Computed values

Crystal & Space group & Case & Functional & Remark & Result \\
\hline
NdInOS & P4/nmm & - & DFT-PBEsol & - & volume per atom 19.6 Å3/atom \\
Ge$_{3}$Sb$_{4}$ & Fd$\bar{3}$m & - & DFT-HSE06 & - & theoretical E$_{g}$ 0.00 eV \\
Ga$_{2}$AlPAs$_{2}$ & P3m1 & +2.4% uniaxial strain along [0001] & DFT-PBE & - & frequency of the lowest Γ-point optical mode (negative values denote imaginary frequencies) 61.88 cm-1 \\
ruthenium iron selenide (RuFeSe$_{4}$) & P2/m & - & DFT (LDA) & - & compression modulus 152 GPa \\
WMo3SeTe7 & P3m1 & -3% uniaxial strain along [11-20] & rev-vdW-DF2 & doubtful & energy difference ΔE with respect to the unstrained lattice 9.705 meV/atom \\
cubic Laves phase LaAl$_{2}$ & Fd$\bar{3}$m & at 1.5 GPa & PBEsol+D3(BJ)+SOC & - & D(E) averaged from about 0.2 eV below to about 0.2 eV above E$_{F}$ 0.614 states/eV per atom \\
ordered Ga$_{0.875}$Al$_{0.125}$P$_{0.375}$As$_{0.625}$ & Pm & +2% biaxial strain in the (001) plane & GFN1-xTB (tight binding) & - & energy difference ΔE with respect to the unstrained lattice 6.987 meV/atom; average of the two in-plane principal stresses (tension taken as positive) 2.394 GPa \\
ordered Hf$_{0.5}$Ti$_{0.5}$Ge & Pmn2$_{1}$ & on the lattice of HfTiSi2 & DFT-PBE & - & D(E) averaged from about 0.2 eV below to about 0.2 eV above E$_{F}$ 0.242 states/eV per atom \\